DFT results

bare TiN(100), N atom (bonded to 2 C and Si) of intact adsorbed SiH(NMe2)3, coverage 0.86 per nm² / r2SCAN ΔSCF on r2SCAN+rVV10 geometries (remark: not checked against measurements) / initial-state part of the N 1s shift (relative to N bonded to 2 C and Si in gaseous SiH(NMe2)3, after adding the adsorbate-free surface's work function) 0.14 eV